crystal	symmetry	case	functional	n(589 nm) with excitonic effects
C3H9ClPb	P21/m	at 4 GPa	HSE06+BSE	2.026
sodium lanthanum zirconium oxide NaLaZr₂O₆	Pmn2₁	-	HSE06+BSE	2.212